Calculated properties

With PBEsol with ACBN0's U's, we obtain for LiO₃V (space group No. 14) a site-averaged ACBN0 Hubbard correction U for the p manifold of the anion with the highest electronegativity of 8.3 eV. Calculations on F₆O₂RuV (space group No. 38) with PBEsol with ACBN0's U's yield a site-averaged ACBN0 Hubbard correction U for the p manifold of the anion with the highest electronegativity of 7.1 eV. With PBEsol with ACBN0's U's, we obtain for Be₃CrO₆ (space group No. 113) a site-averaged ACBN0 Hubbard correction U for the p manifold of the anion with the highest electronegativity of 8.5 eV. Calculations on B1 AgCl with PBEsol with ACBN0's U's yield a site-averaged ACBN0 Hubbard correction U for the p manifold of the anion with the highest electronegativity of 2.7 eV. With PBEsol with ACBN0's U's, we obtain for CuI₃Li₂ (space group No. 36) a site-averaged ACBN0 Hubbard correction U for the p manifold of the anion with the highest electronegativity of 3.5 eV. With PBEsol with ACBN0's U's, we obtain for O₇Si₂Tl₂ (space group No. 12) a site-averaged ACBN0 Hubbard correction U for the p manifold of the anion with the highest electronegativity of 8.0 eV.